Within AM05, N₂O₃Zr₃ [Cmc2₁] ((001) plane strained biaxially by -1.5%) is found to have a hole effective mass (harmonic mean over directions) of 1.671 m0.
ordered Ba₀.₅Ca₀.₅Cu₂O₂ [I4̄m2] was studied in GGA-PBEsol, where its hole effective mass (harmonic mean over directions) equals 3.485 m0.
Within GGA-PBEsol, Zn3SeTe2 [I-4m2] (+1.2% uniaxial strain along [001]) is found to have a hole effective mass (harmonic mean over directions) of 0.182 m0, an E(ε) − E(0) of 0.508 meV atom⁻¹ and a longitudinal stress in uniaxial tension (+) or compression (−) of 0.532 GPa.
Within PBE+D4, Cs2Rb2Cl3Br [P4mm] (remark: doubtful) is found to have a hole effective mass (harmonic mean over directions) of 1.790 m0.
Within PBE+D3(BJ), AuBiO2 [P3m1] (remark: doubtful) is found to have a hole effective mass (harmonic mean over directions) of 1.212 m0.
Within PW91, CuK₅Se₃ [P6̄2m] (remark: doubtful) is found to have a hole effective mass (harmonic mean over directions) of 4.547 m0.
ordered Hf₀.₅Zr₀.₅S₂ [P2/m] ((100) plane strained biaxially by -1%) was studied in PBE+D3(BJ), where its hole effective mass (harmonic mean over directions) equals 0.616 m0, its E(ε) − E(0) equals 2.267 meV atom⁻¹ and its mean in-plane stress (negative in compression) equals -1.699 GPa.
BiGaO₃ [R3̄c] was studied in PBE+D3, where its hole effective mass (harmonic mean over directions) equals 0.989 m0.
Within r2SCAN+rVV10, CdMnTe₂ [P3m1] (remark: not the ground state) is found to have a hole effective mass (harmonic mean over directions) of 0.256 m0 and a largest on-site spin moment of 4.440 μB.
Within GGA-PBE, ordered HTa₀.₅Nb₀.₅O₃ [R3̄] is found to have a hole effective mass (harmonic mean over directions) of 0.777 m0.
AlGaO₃ [Pmn2₁] was studied in GGA-PBE (remark: doubtful), where its hole effective mass (harmonic mean over directions) equals 2.788 m0.
In5Cl9 [R-3c] (at 6 GPa) was studied in vdW-DF2, where its hole effective mass (harmonic mean over directions) equals 1.386 m0.
Within PBE+D4, FH₄N [P6₃mc] (remark: doubtful) is found to have a hole effective mass (harmonic mean over directions) of 7.424 m0.
Within GGA-PBE, Ga₂InO₆Sc [P3m1] (remark: doubtful) is found to have a hole effective mass (harmonic mean over directions) of 0.706 m0.
Within GFN1-xTB (tight binding), C₄Si₃Ti [P3m1] (uniaxially strained by -4.5% along [112̄0]) is found to have a hole effective mass (harmonic mean over directions) of 1.261 m0, an E(ε) − E(0) of 22.41 meV atom⁻¹ and a longitudinal stress in uniaxial tension (+) or compression (−) of -14.20 GPa.
SrBi2Ta2O9 [I4/mmm] (at 6 GPa) was studied in AM05, where its hole effective mass (harmonic mean over directions) equals 1.447 m0.
ordered In₀.₅Al₀.₅N [Cm] ((001) plane strained biaxially by +1.6%) was studied in GGA-PBE, where its hole effective mass (harmonic mean over directions) equals 0.509 m0.
Within GGA-PBEsol, CsLuO₆Ti₂ [Amm2] (at a pressure of 3 GPa) is found to have a hole effective mass (harmonic mean over directions) of 1.392 m0.
A 2D slab of ordered GaSe₀.₅S₀.₅ (both in-plane lattice constants changed by +2%) was studied in GGA-PBE (remark: doubtful), where its hole effective mass (harmonic mean over directions) equals 2.730 m0.
Within GGA-PBE, LiSbHf2O6 [I-42m] (at 4 GPa) is found to have a hole effective mass (harmonic mean over directions) of 1.238 m0.
Within GGA-PBEsol, ordered ZrSn₀.₅Si₀.₅O₄ [Pmmm] is found to have a hole effective mass (harmonic mean over directions) of 2.194 m0.
AgCl₆CsGaK [P4₂/mmc] was studied in GGA-PBE (remark: doubtful: the gap is so narrow that the bands may be inverted), where its hole effective mass (harmonic mean over directions) equals 0.663 m0.
MgHgS2 [R3m] was studied in DFT-LDA, where its hole effective mass (harmonic mean over directions) equals 0.258 m0, its isotropic shear modulus μ (Hill approximation) equals 16.80 GPa, its Young's modulus (Voigt–Reuss–Hill average) equals 46.31 GPa, its elastic stiffness constant C11 equals 94.70 GPa and its elastic stiffness constant C12 equals 54.78 GPa.
CdMgO₆Zn₄ [Cm] was studied in r2SCAN meta-GGA, where its hole effective mass (harmonic mean over directions) equals 0.624 m0.
Within GGA-PBE, CO₄Si [C2] (remark: doubtful) is found to have a hole effective mass (harmonic mean over directions) of 5.958 m0.
Within GGA-PBEsol, ordered Na₁.₅Li₀.₅ZnS₂ [Imm2] (uniaxially strained by +1.6% along [100]) (remark: doubtful) is found to have a hole effective mass (harmonic mean over directions) of 0.561 m0.
Within GGA-PBE, CGe₂O₆ [C222] (in the Si₂CO₆ lattice) (remark: doubtful) is found to have a hole effective mass (harmonic mean over directions) of 3.011 m0.
Within rSCAN, BaAl2TiO6 [P4/mmm] (on the lattice of BaAl2HfO6) is found to have a hole effective mass (harmonic mean over directions) of 1.871 m0.
AlBGa₂N₄ [Cm] was studied in rVV10 (remark: doubtful), where its hole effective mass (harmonic mean over directions) equals 0.655 m0.
In₅N₆Sc [Pmm2] was studied in GGA-PBE (remark: doubtful: the gap is so narrow that the bands may be inverted), where its hole effective mass (harmonic mean over directions) equals 0.150 m0.
InN₃Sc₂ [P3̄m1] (applied [0001]–[11̄00] shear of +3.6%) was studied in GGA-PBE, where its hole effective mass (harmonic mean over directions) equals 0.417 m0, its E(ε) − E(0) equals 5.275 meV atom⁻¹ and its τ_shear equals 3.927 GPa.
ClIn [I4/mmm] was studied in DFT-LDA, where its hole effective mass (harmonic mean over directions) equals 0.521 m0.